Simulation summary

Crystal & System & Functional & Remark & Result \\
\hline
reaction Me-amd* → CH3CNCH3* + CH3N* on Co/Si-terminated CoSi2(110) & Me-amd: N,N'-dimethylacetamidinate & harmonic transition-state theory on r²SCAN+rVV10//rev-vdW-DF2 & the same calculation in rev-vdW-DF2 missed its lab check on barriers & log10(k$_f$/s⁻¹) at 200 °C 5.4; log10(k$_f$/s⁻¹) at 300 °C 6.6; log10(k$_f$/s⁻¹) at 400 °C 7.4; log10(k$_{rev}$/s⁻¹) at 300 °C, per site at unit coverages -1.1 \\
reaction MoCp2Cl2* → MoCp2Cl* + Cl* on Mo(110) precovered with 14.3 Zn per nm² & 1.75 nm² of surface per periodic cell & harmonic transition-state theory on optB88-vdW//rev-vdW-DF2 & the same calculation in rev-vdW-DF2 missed its lab check on clean surfaces' barriers; may be too fast, as any rise to the separated fragments isn't counted & log10(k$_f$/s⁻¹) at 200 °C 12.0; log10(k$_f$/s⁻¹) at 300 °C 12.2; log10(k$_f$/s⁻¹) at 400 °C 12.3; base-10 logarithm of the reactive sticking coefficient at 300 °C 0.0 \\